Calculations on the neutral Mn vacancy in ZnMnF6 [R-3] (Mn-rich) with r²SCAN+U yield a formation energy E_f of 15.57 eV.
Calculations on the neutral S vacancy in Na3AgS2 [Ibam] (S-rich) with DFT (r2SCAN) yield a formation energy E_f of 3.75 eV.
With r²SCAN+rVV10, we obtain for the neutral Cu vacancy in CuHg2AlTe4 [Pmn21] (Cu-rich) a formation energy E_f of 0.18 eV.
With r²SCAN+U, we obtain for a neutral V vacancy in Mg3V4(PO4)6 [P-1] (V-rich) a formation energy E_f of 7.39 eV.
With DFT (r2SCAN), we obtain for the neutral C vacancy in Zr5TaC6 [C2/m] (C-rich) a formation energy E_f of 1.12 eV.
Calculations on the neutral S vacancy in Cd2GeS4 [I-42m] (S-rich) with DFT (r2SCAN) yield a formation energy E_f of 2.08 eV.
With r²SCAN+rVV10, we obtain for the neutral Cu vacancy in AgCuAl2Te4 [I-4] (Cu-rich) a formation energy E_f of 0.27 eV.
Calculations on the neutral Cr vacancy in NaCrSi2O6 pyroxene (Cr-rich) with r²SCAN+U yield a formation energy E_f of 9.72 eV.
With DFT (r2SCAN), we obtain for the neutral Fe vacancy in DyFe6Ge6 [Cmcm] (Fe-rich) a formation energy E_f of 1.06 eV.
With DFT (r2SCAN), we obtain for a neutral O vacancy in Nd2HgO4 [C2/m] (O-rich) a formation energy E_f of 2.45 eV.
With DFT (r2SCAN), we obtain for the neutral O vacancy in wolframite-type manganese molybdate (O-rich) a formation energy E_f of 4.71 eV.
With DFT (r2SCAN), we obtain for the neutral Ga vacancy in Y2GaCrO6 [P21/c] (Ga-rich) a formation energy E_f of 5.36 eV.
With DFT (r2SCAN), we obtain for the neutral Cu vacancy in lautite (CuAsS) (Cu-rich) a formation energy E_f of 0.40 eV.
Calculations on the neutral Zn vacancy in ZnIn2Te4 (zinc indium telluride) [I-4] (Zn-rich) with DFT (r2SCAN) yield a formation energy E_f of 2.67 eV.
Calculations on the neutral Ga vacancy in TiVGaC [P63mc] (Ga-rich) with DFT (r2SCAN) yield a formation energy E_f of 2.73 eV.
With DFT (r2SCAN), we obtain for the neutral Zn vacancy in AgZnGaSe3 [C2221] (Zn-rich) a formation energy E_f of 2.83 eV.
Calculations on the neutral Pb vacancy in macedonite (lead titanate) (Pb-rich) with DFT (r2SCAN) yield a formation energy E_f of 4.23 eV.
With DFT (r2SCAN), we obtain for the neutral O vacancy in perovskite CaRhO3 [Pnma] (O-rich) a formation energy E_f of 2.94 eV.
With DFT (PBEsol), we obtain for the neutral O vacancy in LaAuO3 [Pbcm] (O-rich) a formation energy E_f of 2.18 eV.
Calculations on a neutral Ta vacancy in LiTaO2 [P63/mmc] (Ta-rich) with DFT (r2SCAN) yield a formation energy E_f of 2.87 eV.
With DFT (r2SCAN), we obtain for the neutral Ga vacancy in ErIrGa [Pnma] (Ga-rich) a formation energy E_f of 2.51 eV.
Calculations on a neutral O vacancy in Cd2TeO5 [P21/c] (O-rich) with DFT (r2SCAN) yield a formation energy E_f of 1.88 eV.
With DFT (r2SCAN), we obtain for the neutral Hf vacancy in Sr4Hf3GeO12 [P-1] (Hf-rich) a formation energy E_f of 15.25 eV.
With DFT (r2SCAN), we obtain for a neutral Se vacancy in Cu2GeTe2Se [Cc] (Se-rich) a formation energy E_f of 1.53 eV.
With r²SCAN+U, we obtain for the neutral O vacancy in SrNi2(AsO4)2 [R-3] (O-rich) a formation energy E_f of 2.19 eV.
Calculations on a neutral In vacancy in Gd3Pd2In3 [P-62m] (In-rich) with DFT (r2SCAN) yield a formation energy E_f of 1.94 eV.
Calculations on the neutral Al vacancy in GaAlAsP [I212121] (Al-rich) with DFT (r2SCAN) yield a formation energy E_f of 4.86 eV.
Calculations on the neutral Ta vacancy in Li3TaO4 (lithium orthotantalate) [P2/c] (Ta-rich) with DFT (r2SCAN) yield a formation energy E_f of 14.57 eV.
With DFT (r2SCAN), we obtain for the neutral C vacancy in Zr2InC MAX phase [P63/mmc] (C-rich) a formation energy E_f of 3.59 eV.
With hybrid DFT (HSE06), we obtain for the neutral O vacancy in monoclinic indium germanate (O-rich) a formation energy E_f of 3.06 eV.
With DFT (r2SCAN), we obtain for the neutral N vacancy in Zr3GaN [Cmcm] (N-rich) a formation energy E_f of 4.90 eV.
Calculations on a neutral N vacancy in Li2Ta3N5 [C2/m] (N-rich) with DFT (r2SCAN) yield a formation energy E_f of 2.83 eV.